Computed values

* graphite (C) (P6_3/mmc, no. 194): GFN1-xTB (tight binding) energy relative to the R-3m (form 1) phase 2.57 meV atom⁻¹